Formula	Space group	Functional	Heat of formation [eV/atom]
YMgNi₂Sn₂	P-3m1	PBEsol	-0.49
Y₂SnSe	I4₁/amd	r2SCAN+rVV10	-1.50
Pd₅Ge₂	P4/mmm	r2SCAN	-0.42
ordered Hf₀.₂₅Ti₀.₇₅O₂	P-1	r2SCAN	-3.40
Ca₂SbH	P4/nmm	r2SCAN	-1.05
DyPdZn	P-62m	r2SCAN	-0.79
Cs₈Hg₇TcH₈F₄₈	Cm	r2SCAN	-1.81
FeNiSb₄	P2/m	r2SCAN	-0.06